PBEsol gives PbPtTe (P213) a bulk modulus B_0 of 96 GPa.